Simulation summary

triclinic GaSiGe$_{2}$ in #1 by DFT (LDA) → unit-cell parameter a 5.512 angstrom, unit cell dimension b 7.048 angstrom, cell parameter along the c axis 7.055 angstrom
monoclinic NbVO$_{5}$ in #9 by DFT-PBEsol → unit-cell parameter a 12.33 angstrom, unit cell dimension b 4.775 angstrom, cell parameter along the c axis 5.491 angstrom, β (conventional cell) 104.5 deg
orthorhombic CaCl2 in Pnnm, Te substituting for Cl, 1 in 16 by DFT (r2SCAN) → unit-cell parameter a 6.286 angstrom, unit cell dimension b 6.581 angstrom, cell parameter along the c axis 4.183 angstrom, average bond length at the dopant site (3 nearest neighbors) 3.071 angstrom, relative variation of the volume per atom 2.318 %
monoclinic titanium(IV) oxide in #5, N incorporated on the O sublattice (site 3 of 5), sublattice concentration 1/16 by DFT-PBEsol → unit-cell parameter a 8.646 angstrom, unit cell dimension b 13.72 angstrom, cell parameter along the c axis 5.544 angstrom, average bond length at the dopant site (2 nearest neighbors) 1.888 angstrom, relative variation of the volume per atom 1.608 %
rhombohedral perovskite lanthanum gallium oxide by DFT-PBEsol → unit-cell parameter a 5.526 angstrom, cell parameter along the c axis 13.27 angstrom; vs experiment: a = 5.543, c = 13.437 Å (trigonal)
rhombohedral KO$_{3}$Br in #160 by DFT-PBE → unit-cell parameter a 6.049 angstrom, cell parameter along the c axis 8.788 angstrom, D$_{calc}$ 2.988 g/cm³, avg. NN distance r$_{NN}$ 1.930 angstrom, separation of the closest pair of atoms 1.691 angstrom; vs experiment: a = 6.02, c = 8.16 Å (G0_7 type), density 3.27 g/cm³ (hexagonal, 298 K)
tetragonal cadmium(II) telluride in #119, Ag incorporated on the Cd sublattice, +0.75% (001) epitaxial strain, dopant fraction 1/16 by DFT-PBEsol → unit-cell parameter a 4.628 angstrom, cell parameter along the c axis 6.357 angstrom, average bond length at the dopant site (4 nearest neighbors) 2.739 angstrom, relative variation of the volume per atom -0.789 %
TaNbO5 in C2/m by DFT-PBE → unit-cell parameter a 8.926 angstrom, unit cell dimension b 6.737 angstrom, cell parameter along the c axis 8.607 angstrom
Sb$_{2}$Se$_{2}$Te, 2D sheet by DFT (LDA) → unit-cell parameter a 4.053 angstrom, geometric thickness (center to center of the outermost atoms) 6.901 angstrom
rhombohedral GST-124 in #160 by r2SCAN+rVV10 → unit-cell parameter a 4.248 angstrom, cell parameter along the c axis 42.01 angstrom
monoclinic TaSi$_{4}$C$_{5}$ in #8 by DFT-PBE → unit-cell parameter a 5.457 angstrom, unit cell dimension b 3.150 angstrom, cell parameter along the c axis 13.29 angstrom, D$_{calc}$ 5.188 g/cm³, avg. NN distance r$_{NN}$ 1.921 angstrom, avg. distance from Ta to its 4 NNs 2.076 angstrom
trigonal molybdenum mononitride in #156 by DFT-PBE → unit-cell parameter a 2.874 angstrom, cell parameter along the c axis 2.849 angstrom
O3-potassium chromium disulfide by DFT-PBEsol → unit-cell parameter a 3.608 angstrom, cell parameter along the c axis 20.85 angstrom, D$_{calc}$ 3.290 g/cm³, avg. NN distance r$_{NN}$ 2.579 angstrom, separation of the closest pair of atoms 2.416 angstrom; vs experiment: a = 3.602 Å
cubic elemental ruthenium in #225 by DFT (LDA) → unit-cell parameter a 3.750 angstrom, D$_{calc}$ 12.73 g/cm³, avg. NN distance r$_{NN}$ 2.652 angstrom, separation of the closest pair of atoms 2.652 angstrom; vs experiment: Ru (hcp, P63/mmc): density 12.3 g/cm³ (293 K)
NbMo2 in P-3m1 by DFT-PBEsol → unit-cell parameter a 4.474 angstrom, cell parameter along the c axis 2.761 angstrom
orthorhombic CdHg$_{3}$Se$_{2}$Te$_{2}$ in #35, Bi incorporated on the Te sublattice, sublattice concentration 1/8 by DFT-PBE → unit-cell parameter a 9.096 angstrom, unit cell dimension b 9.097 angstrom, cell parameter along the c axis 6.521 angstrom, average bond length at the dopant site (4 nearest neighbors) 2.862 angstrom, relative variation of the volume per atom 0.371 %
Janus SnSSe, P incorporated on the Se sublattice, doped with 16.7% phosphorus and biaxially strained by +0.75% in the (0001) plane by PBE+D3(BJ) → unit-cell parameter a 3.782 angstrom, cell parameter along the c axis 5.559 angstrom, average bond length at the dopant site (3 nearest neighbors) 2.593 angstrom, relative variation of the volume per atom -5.194 %
TaNbN2 in P-6m2, V substituting for Ta, 1 in 9 by DFT (r2SCAN) → unit-cell parameter a 2.951 angstrom, cell parameter along the c axis 5.580 angstrom, average bond length at the dopant site (6 nearest neighbors) 2.176 angstrom, relative variation of the volume per atom -0.957 %
monoclinic Ge$_{2}$Si$_{7}$C$_{3}$ in #8, Bi incorporated on the Ge sublattice (4-fold site), sublattice concentration 1/6 by DFT (r2SCAN) → unit-cell parameter a 13.00 angstrom, unit cell dimension b 3.524 angstrom, cell parameter along the c axis 8.601 angstrom, average bond length at the dopant site (4 nearest neighbors) 2.568 angstrom, relative variation of the volume per atom 2.270 %
GaAlNAs in Pmc21, O substituting for N, 12.5% O by DFT-PBE → unit-cell parameter a 3.595 angstrom, unit cell dimension b 6.253 angstrom, cell parameter along the c axis 5.893 angstrom, average bond length at the dopant site (4 nearest neighbors) 2.091 angstrom, relative variation of the volume per atom 0.887 %
tetragonal Mg$_{2}$HgSeTe$_{2}$ in #119 by DFT-PBEsol → unit-cell parameter a 4.494 angstrom, cell parameter along the c axis 18.52 angstrom
Cd2Zn3S5 in Cm by DFT-PBEsol → unit-cell parameter a 6.766 angstrom, unit cell dimension b 3.906 angstrom, cell parameter along the c axis 16.33 angstrom
orthorhombic Co$_{3}$NiSi$_{8}$ in #65, Au incorporated on the Co sublattice (site 1 of 2), sublattice concentration 1/6 by DFT-PBEsol → unit-cell parameter a 7.614 angstrom, unit cell dimension b 10.82 angstrom, cell parameter along the c axis 3.811 angstrom, average bond length at the dopant site (8 nearest neighbors) 2.488 angstrom, relative variation of the volume per atom 4.172 %
trigonal Zn$_{2}$SSe in #156 by DFT-PBE → unit-cell parameter a 3.942 angstrom, cell parameter along the c axis 6.475 angstrom, D$_{calc}$ 4.608 g/cm³, avg. NN distance r$_{NN}$ 2.388 angstrom, separation of the closest pair of atoms 2.356 angstrom
CsO3Cl in P21/m by DFT (r2SCAN) → unit-cell parameter a 5.193 angstrom, unit cell dimension b 6.016 angstrom, cell parameter along the c axis 7.326 angstrom, β (conventional cell) 107.0 deg
cubic palladium monosilicide in #198 by DFT-PBEsol → unit-cell parameter a 4.824 angstrom, D$_{calc}$ 7.958 g/cm³, avg. NN distance r$_{NN}$ 2.556 angstrom, separation of the closest pair of atoms 2.556 angstrom; vs experiment: PdSi (Pnma): density 7.69 g/cm³
tetragonal WMoGe$_{2}$Si$_{2}$ in #99 by DFT-PBEsol → unit-cell parameter a 3.251 angstrom, cell parameter along the c axis 8.006 angstrom
cubic cesium hexachlorostannate(IV) in #225 by DFT (LDA) → unit-cell parameter a 10.01 angstrom; vs experiment: a = 10.381 Å (cubic)
trigonal Cd$_{3}$Zn$_{3}$S$_{5}$Se in #156, Br incorporated on the S sublattice (site 3 of 5), sublattice concentration 1/15 by DFT-PBEsol → unit-cell parameter a 3.989 angstrom, cell parameter along the c axis 19.98 angstrom, average bond length at the dopant site (4 nearest neighbors) 2.804 angstrom, relative variation of the volume per atom 2.069 %
CuPt-type InGaP$_{2}$, Si incorporated on the In sublattice, sublattice concentration 1/7 by DFT-PBEsol → unit-cell parameter a 3.971 angstrom, cell parameter along the c axis 19.54 angstrom, average bond length at the dopant site (4 nearest neighbors) 2.276 angstrom, relative variation of the volume per atom -2.028 %
platinum diarsenide, (001) slab, film thickness ~11 Å by DFT-PBEsol → unit-cell parameter a 3.613 angstrom, unit cell dimension b 10.91 angstrom, avg. NN distance r$_{NN}$ 2.489 angstrom, geometric thickness (center to center of the outermost atoms) 9.615 angstrom
AuInTe2 in P3m1 by DFT-PBE → unit-cell parameter a 4.627 angstrom, cell parameter along the c axis 7.555 angstrom, D$_{calc}$ 6.722 g/cm³, avg. NN distance r$_{NN}$ 2.791 angstrom, separation of the closest pair of atoms 2.696 angstrom